Computed values

Within r2SCAN+rVV10, the reaction O-H* + RuCpEt(CO)2 → O-RuEt(CO)2* + CpH (RuCpEt(CO)2 = dicarbonyl(cyclopentadienyl)(ethyl)ruthenium) on amorphous SiO2 with 4.1 OH per 100 Å² of surface (cell footprint 1.45 nm²) (remark: one patch of a glass that a learned potential made; the reference surface relaxed to a lower form; the slab has a lower form) is found to have a q_B(reacting O, TS) from Bader charge analysis of -1.52 e, a q_B(reacting H, TS) from Bader charge analysis of 0.27 e and a q_B(reacting Ru, TS) from Bader charge analysis of 0.87 e. The reaction Mo(CO)6 → Mo(CO)5* + CO at a full inhibitor layer of 1,2,4-triazole (bound by triazole + OH* → C2H2N3* + H2O; 2.7 per nm²) on amorphous Al2O3 with 7.2 OH per 100 Å² of surface (cell footprint 1.11 nm²) was studied in r2SCAN+rVV10 (remark: one patch of a glass that a learned potential made; the slab has a lower form), where its q_B(reacting O, TS) from Bader charge analysis equals -1.40 e, its q_B(reacting Mo, TS) from Bader charge analysis equals 1.45 e and its q_B(reacting C, TS) from Bader charge analysis equals 1.09 e. The etch step CF3I(g) → CF3 (on 1 Hf and 1 O) + I (on 1 Hf) (CF3I breaking its C-I bond) on clean amorphous HfO2 surface (simulation cell with a 1.19 nm² cross-section parallel to the surface) was studied in r2SCAN+rVV10 (remark: one patch of a glass that a learned potential made), where its Bader charge of the reacting O atom in the activated complex equals -1.25 e, its Bader charge of the reacting Hf atom in the activated complex equals 2.62 e, its Bader charge of the reacting C atom in the activated complex equals 2.29 e and its Bader charge of the reacting I atom in the activated complex equals -0.37 e.